| formula | case | functional | remark | thermochemical threshold energy at 0 K [eV] |
|---|---|---|---|---|
| gas-phase dissociative ionization e⁻ + PPhCl2 → PPhCl⁺ + Cl + 2 e⁻ | - | CCSD(T)//ωB97X-D3(BJ) | not checked against measurements | 10.74 |
| gas-phase dissociative ionization e⁻ + NbCl4(OiPr) → NbCl4 + OiPr⁺ (rearranged) + 2 e⁻ | - | ωB97M-V//ωB97X-D3(BJ) | not checked against measurements | 8.82 |
| the gas-phase dissociative electron attachment e⁻ + SnMe2(NMe2) → SnMe2 + NMe2⁻ | - | CCSD(T)//ωB97X-D3(BJ) | not checked against measurements | 1.11 |
| ligand-cation channel of electron-impact ionization of SiCl3(hmds) vapor, giving rearranged hmds⁺, neutral SiCl3 and 2 e⁻ | hmds: bis(trimethylsilyl)amido | B2GP-PLYP-D3(BJ)//ωB97X-D3(BJ) | not checked against measurements | 10.44 |
| gas-phase dissociative electron attachment e⁻ + TaO(OH)(OtBu)2 → Ta(OH)(OtBu)2 + O⁻ | - | PBE0-D3(BJ)//ωB97X-D3(BJ) | not checked against measurements | 6.57 |
| gas-phase dissociative electron attachment e⁻ + Nb(tBu)F4 → Nb(tBu)F3⁻ + F | - | B2GP-PLYP-D3(BJ)//ωB97X-D3(BJ) | not checked against measurements; a ground state's spin is unsure | 4.48 |
| gas-phase dissociative ionization e⁻ + CrCp(CO)(NO) → CrCp(NO) + CO⁺ + 2 e⁻ | - | r2SCAN-D4//ωB97X-D3(BJ) | not checked against measurements; a ground state's spin is unsure | 15.55 |
| gas-phase ion-pair formation e⁻ + GaCl2(SMe) → GaCl2⁻ + SMe⁺ (rearranged) + e⁻ | - | B2GP-PLYP-D3(BJ)//ωB97X-D3(BJ) | not checked against measurements | 8.16 |
| gas-phase dissociative electron attachment e⁻ + As(OH)(OiPr)2 → As(OiPr)2 + OH⁻ | - | B2GP-PLYP-D3(BJ)//ωB97X-D3(BJ) | not checked against measurements | 2.12 |
| the gas-phase dissociative ionization e⁻ + Hf(NH2)(NMe2) → Hf(NH2) + NMe2⁺ (rearranged) + 2 e⁻ | - | CCSD(T)//ωB97X-D3(BJ) | not checked against measurements | 9.77 |
| the gas-phase ion-pair formation e⁻ + Ta(NtBu)(NMe2) → Ta(NtBu)⁻ + NMe2⁺ (rearranged) + e⁻ | - | PBE0-D3(BJ)//ωB97X-D3(BJ) | not checked against measurements | 9.03 |
| gas-phase electron-impact dissociative ionization of LaCl3·THF to neutral LaCl2·THF + Cl⁺, with 2 electrons outgoing | thf: tetrahydrofuran | PBE0-D3(BJ)//ωB97X-D3(BJ) | not checked against measurements | 18.51 |
| gas-phase dissociative ionization e⁻ + MoCl5(OSiMe3) → MoCl5 + OSiMe3⁺ (rearranged) + 2 e⁻ | - | ωB97M-V//ωB97X-D3(BJ) | not checked against measurements | 8.26 |
| the gas-phase ion-pair formation e⁻ + FeH(CO)3 → FeH(CO)2⁻ + CO⁺ + e⁻ | - | CCSD(T)//ωB97X-D3(BJ) | not checked against measurements; some of this molecule's thresholds have a large triples correction | 13.99 |
| gas-phase dissociative electron attachment e⁻ + Mg(EtCp)(NH2) → Mg(EtCp) + NH2⁻ | - | r2SCAN-D4//ωB97X-D3(BJ) | not checked against measurements | 2.82 |
| gas-phase dissociative ionization e⁻ + Si(tBu)Cl3 → Si(tBu)Cl2⁺ + Cl + 2 e⁻ | - | CCSD(T)//ωB97X-D3(BJ) | not checked against measurements | 11.83 |
| gas-phase dissociative electron attachment e⁻ + SbH(iPr)2 → SbH(iPr)⁻ + iPr | - | B2GP-PLYP-D3(BJ)//ωB97X-D3(BJ) | not checked against measurements | 1.03 |
| the gas-phase dissociative electron attachment e⁻ + AlMe2(NHtBu) → AlMe(NHtBu) + CH3⁻ | - | CCSD(T)//ωB97X-D3(BJ) | not checked against measurements | 3.50 |
| gas-phase dissociative ionization e⁻ + Ni(OH)(dmap) → Ni(OH)⁺ + dmap + 2 e⁻ | dmap: 1-dimethylamino-2-propoxo | B2GP-PLYP-D3(BJ)//ωB97X-D3(BJ) | not checked against measurements | 13.11 |
| gas-phase dissociative ionization e⁻ + Mg(EtCp)F → Mg(EtCp) + F⁺ + 2 e⁻ | - | CCSD(T)//ωB97X-D3(BJ) | not checked against measurements | 23.45 |
| gas-phase dissociative ionization e⁻ + Hf(NHMe)(NMe2)3 → Hf(NHMe)(NMe2)2 + NMe2⁺ (rearranged) + 2 e⁻ | - | ωB97M-V//ωB97X-D3(BJ) | not checked against measurements | 9.87 |
| gas-phase ion-pair formation e⁻ + Ti(NCO)(NMe2)3 → Ti(NCO)(NMe2)2⁻ + NMe2⁺ (rearranged) + e⁻ | - | ωB97M-V//ωB97X-D3(BJ) | not checked against measurements | 8.29 |
| gas-phase dissociative ionization e⁻ + CrCp(OH) → CrCp⁺ + OH + 2 e⁻ | - | CCSD(T)//ωB97X-D3(BJ) | not checked against measurements | 10.93 |
| ion-pair production in the gas phase (e + GeF4(PH3) → GeF3(PH3)⁺ + F⁻ + e) | - | CCSD(T)//ωB97X-D3(BJ) | not checked against measurements | 8.87 |